Computed values

With RPBE, we obtain for the Mo–vacancy pair moving on the Co sublattice in hcp cobalt metal (P63/mmc) (path: the lowest for long-range travel) (remark: a rival form or path lies close; this method missed its lab check) a lowest eigenvalue of the saddle-point elastic dipole tensor relative to the orientation-averaged ground state (positive for lattice expansion) of -1.4 eV, a middle eigenvalue of ΔP = P_saddle − ⟨P_ground state⟩, with ⟨ ⟩ the average over orientations (positive for lattice expansion) of 3.9 eV and a largest principal value of the saddle-point elastic dipole tensor relative to the orientationally averaged ground-state dipole tensor (positive for lattice expansion) of 6.6 eV. Calculations on cleavage of the ZnCl(PH3)–Cl bond in gas-phase ZnCl2(PH3) with CCSD(T)//ωB97X-D3(BJ) (remark: not checked against measurements) yield a bond cleavage energy at 0 K of 4.60 eV. Calculations on wurtzite GaN with Lu on 8.33% of the cation sites (stress-free, one quasi-random Ga44Lu4N48 cell) with r²SCAN+rVV10 (remark: not checked against measurements) yield a cell parameter a of 3.221 Å and a cell parameter c of 5.204 Å. Calculations on a freestanding HfO2 membrane with (101) faces and 6 cation layers, derived from the tetragonal P42/nmc polymorph (indexed on a 3.6 × 3.6 × 5.2 Å cell, bare, doped with 1 Ca for Hf and 1 O vacancy per 45 Å² cell, dopants in the outermost cation layer) with r²SCAN+rVV10 (remark: not checked against measurements; includes the doped film's leaving its phase; the k-mesh can miss a band edge) yield an ionisation energy at the face closer to the dopants of 6.61 eV, an ionization energy (IE) on the side opposite the dopants of 4.99 eV, an electron affinity E_ea of the film face nearer the dopant atoms of 3.79 eV, an EA (far face) of 2.17 eV and a calculated band-gap energy (counting any surface states) of 2.8 eV. Calculations on a surface Ru atom (bonded to H and 9 Ru, and to Si of the adsorbate; 1.2 Å below the adsorbate-free surface's top heavy atom) beside reacted SiH2Cl2 (split into ClHSi (on O and Ru), H (on Ru) and Cl (on Ru)) on Ru(0001) with a quarter monolayer of atomic oxygen adsorbed at hcp hollows in a (2×2) arrangement (coverage 0.99 per nm²) with r²SCAN+rVV10 (remark: other products may be lower) yield a bonded Ru–H distance of 1.80 Å, a shortest Ru–Ru bond of 2.60 Å, a longest Ru-Ru bond distance of 2.80 Å and a ruthenium–silicon bond distance to the adsorbate of 2.33 Å. Calculations on the Co + Ir system (two neutral atoms in free space) (lowest electronic state found, head-on collision, by centre-of-mass energy) with scalar-relativistic MP2 (remark: not checked against measurements; lacks spin-orbit coupling, which matters here) yield a r_min(E = 100 eV) of 1.063 Å. Calculations on a Ga atom (bonded to 4 O; 3.17 Å from the defect) at interstitial H (charge -1; as a hydroxyl; nearest metals Ga at 2.3 Å, Zn at 2.3 Å, In at 2.6 Å, Ga at 2.8 Å and Ga at 3.0 Å) in amorphous phase of In-Ga-Zn-O with 1:2:1 cation stoichiometry with r²SCAN (remark: not checked against measurements; a learned potential made the glass; it may ionize in a larger cell; metals trap two of the electrons, and in HSE06 such forms are almost never as stable as charge +1; without the cell's charged background, about 0.2 eV higher per unit of positive charge; with the core hole its sign may differ) yield an initial-state contribution to the Ga 1s binding energy shift from the average over Ga atoms in the defect-free film of -0.20 eV and a Ga 1s binding energy shift in the initial-state approximation, relative to the same atom without the defect of -0.18 eV. Calculations on the gas-phase dissociative ionization e⁻ + ZnCl(O2CH) → ZnCl + O2CH⁺ (rearranged) + 2 e⁻ with r²SCAN-D4//ωB97X-D3(BJ) (remark: not checked against measurements) yield a 0 K thermochemical threshold energy of 11.91 eV.